First-principles data

With r2SCAN, we obtain for Te-doped polar orthorhombic ZrO2 (Pca2₁) with Te on 3.12% of cation sites (stress-free boundary conditions, one quasirandom Zr31TeO64 simulation cell, whole-cell polarization switching that swaps polar and spacer layers) (remark: not checked against measurements; another path to the same state is lower) a ΔEsw (switching barrier) of 81.9 meV per formula unit.

Calculations on gaseous RuH2F (name: fluorodihydridoruthenium) with ωB97X-D3(BJ) (remark: a species has a lower, rearranged form) yield a Hirshfeld charge q(Ru) of 0.45 e, a Hirshfeld (stockholder) charge of each H atom of -0.09 e, a Hirshfeld charge q(F) of -0.28 e, a Hirshfeld spin population on the Ru atom of 0.95, a Hirshfeld Nα − Nβ for each H atom of -0.01 and a Hirshfeld spin population on the F atom of 0.06.